Calculated properties

crystal	space group	system	method	remark	result	experimental value
rutile titanium dioxide	No. 136	at p = 3 GPa	PBE0	-	calculated E<sub>g</sub>^dir 4.093 eV	TiO2 (rutile, P42/mnm) at ambient pressure: smallest direct gap = 3.2 eV
trigonal CrNbHfN<sub>3</sub>	No. 156	-	PBE	not the ground state	magnetic moment per atom 0.00 μB/atom	-
tetragonal Ca<sub>2</sub>AuInO<sub>4</sub>	No. 123	-	PW91	-	D(E) averaged from about 0.2 eV below to about 0.2 eV above E<sub>F</sub> 0.152 states/eV per atom	-
inverse perovskite Sc<sub>3</sub>AlC	-	with the lattice vectors of Sc<sub>3</sub>GaC	PET-OMat-S (machine-learned potential)	-	G<sub>Hill</sub> 83.35 GPa; polycrystalline Young's modulus (Hill) 197.3 GPa; C<sub>11</sub> 220.7 GPa; C<sub>12</sub> 45.51 GPa; C<sub>44</sub> 80.64 GPa; Voigt-Reuss-Hill Poisson ratio ν<sub>VRH</sub> 0.183	-
defect chalcopyrite mercury gallium selenide	No. 82	-	PET-MAD-S 1.6 (machine-learned potential)	-	volume per atom 26.2 Å^3/atom	-
tetragonal CoPd<sub>6</sub>Si	No. 123	-	LDA	-	unit-cell parameter a 3.810 angstrom; c-axis length 7.442 angstrom; density 11.15 g/cm^3; average nearest-neighbor distance 2.659 angstrom	-
monoclinic SnGe<sub>2</sub>SiO<sub>8</sub>	No. 12	under uniaxial strain of -0.5% in the [001] direction	HSE06@PBE	-	calculated band-gap energy 3.73 eV	-
monoclinic Mg<sub>2</sub>InAl<sub>3</sub>O<sub>8</sub>	No. 8	-0.8% (100) biaxial strain	PBEsol+D3(BJ)	-	harmonic mean of the directional hole effective masses 3.617 m_0	-
monoclinic MgHfSi<sub>2</sub>O<sub>7</sub>	No. 5	+1.2% (010) biaxial strain	PBE	-	E<sub>strained</sub> − E<sub>unstrained</sub> 2.477 meV per atom; average in-plane stress (tensile positive) 2.805 GPa	-
tetragonal CaAlGaSe<sub>4</sub>	No. 82	-	PET-MAD-S 1.6 (machine-learned potential)	-	enthalpy of formation -1.25 eV/atom	-
NiNb2O6	P-1	-	HSE06	-	magnetic moment per atom 0.22 μB/atom	-
orthorhombic FeCoB	No. 69	+0.8% (100) biaxial strain	MACE-MPA-0 (machine-learned potential)	-	volume per atom 9.0 Å^3/atom	-
rhombohedral HZO (HfZrO<sub>4</sub>)	No. 166	at p = 3 GPa	SCAN	-	harmonic mean of the directional hole effective masses 0.705 m_0	-
rhombohedral Li<sub>8</sub>HfO<sub>6</sub>	No. 148	+2% (0001) biaxial strain	PBEsol	-	harmonic mean of the directional hole effective masses 1.214 m_0; E<sub>strained</sub> − E<sub>unstrained</sub> 4.415 meV per atom; average in-plane stress (tensile positive) 3.820 GPa	-
Li3Sb	Fm-3m	-	PBE	-	lowest Γ-point phonon frequency excluding acoustic modes (imaginary reported as negative) 168.1 cm-1; ε<sub>∞</sub> (isotropic average) 10.19	-
Nb2Zr2N3	I4/mmm	+3.6% uniaxial strain along [110], other dimensions held	AM05	-	calculated band-gap energy 0.00 eV	-